| crystal | space group | system | method | calculated E_gap [eV] |
|---|---|---|---|---|
| MnSbTe | P3m1, No. 156 | isolated sheet, 3-layer-thick film | HSE06 | 0.00 |